nickeline (nickel monoarsenide) [P6₃/mmc, hexagonal], under biaxial strain of +1.5% in the (0001) plane; GGA-PBEsol (remark: without LO-TO splitting); highest zone-center phonon frequency 312 cm⁻¹
Hf2CoN2 [I4/mmm]; GGA-PBEsol (remark: doubtful); net magnetic moment 0.0 μB per atom
orthorhombic ScHfAu₄Si₂ [Amm2, orthorhombic], under biaxial strain of -0.8% in the (001) plane; SevenNet-l3i5 (machine-learned potential); energy relative to the unstrained cell 1.049 meV/atom; mean in-plane stress, positive in tension -1.181 GPa
GdAu2Mg [Fm-3m], on the lattice of GdAu2Li; r²SCAN; calculated band gap 0.0 eV
trigonal CdGeIn₂O₅ [P3m1, trigonal]; RPA@r2SCAN; formation energy -1.3 eV per atom
hexagonal vanadium digermanide [P6₂22, hexagonal]; optB88-vdW; calculated band gap 0.0 eV
hcp argon; rVV10; shear modulus (Hill average) 2.50 GPa; Young's modulus (Hill average) 6.41 GPa; elastic constant C11 8.58 GPa; elastic constant C12 3.74 GPa; elastic constant C13 2.35 GPa [observed: Ar (solid, Fm-3m): shear modulus 1 GPa (76.8 K, Hill average of single-crystal elastic constants), Young's modulus 3.5 GPa (0 K)]
FeNi7B4 [Cmm2], +3% shear strain between [001] and [010]; HSE (remark: doubtful); energy relative to the unstrained cell 2.613 meV/atom; shear stress 3.173 GPa
CoPd4Zn [P4/mmm], at 3 GPa; r²SCAN (remark: doubtful: the cell isn't fully relaxed); calculated band gap 0.0 eV
orthorhombic Cd₄MgHgSe₄Te₂ [Pmm2, orthorhombic], P = 4.5 GPa; HSE; calculated smallest direct gap 1.323 eV
C50H56F4N4O2 [P-1]; rVV10; hole mass (harmonic mean over directions) 2.617 m_e
Pt5Cu2Al7 [Cmmm]; GGA-PBEsol; density of states within about 0.4 eV of the Fermi level 0.244 states/eV per atom
MnFeCo2Pd4 [Pmm2]; SevenNet-0 (machine-learned potential); shear modulus (Hill average) 42.41 GPa; Young's modulus (Hill average) 113.6 GPa; Poisson's ratio (Hill average) 0.339; longitudinal speed of sound in a polycrystal 4.238 km/s; transverse speed of sound in a polycrystal 2.090 km/s; elastic Debye temperature 289.9 K
La2PdP2 [P63/mmc], at 1.5 GPa; r2SCAN+rVV10; density of states within about 0.2 eV of the Fermi level 0.246 states/eV per atom
orthorhombic PtTeSe [Pmn2₁, orthorhombic]; PET-OMat-S (machine-learned potential); formation energy -0.2 eV per atom
CdSn4Se5 [I4/mmm]; DFT-LDA; density of states within about 0.2 eV of the Fermi level 0.082 states/eV per atom